ωB97X-D3(BJ) gives the abstraction reaction Si(CH$_3$)$_4$ + F → Si(CH$_2$)(CH$_3$)$_3$ + HF in the gas phase a length of the new fluorine–hydrogen bond in the second reaction product of 0.93 Å, a Mayer bond order between the newly bonded F and H atoms in the second product of 0.97 and a Hirshfeld charge on F in the second product of -0.22 e.